| Formula | Space group | System | Theory | Remark | Net spin moment of the cell [μB] |
|---|---|---|---|---|---|
| sodium rhenium fluoride NaReF<sub>6</sub> | Fm-3m, cubic | Re-site W, 1 in every 4 substituted | r2SCAN meta-GGA | doubtful | 7 |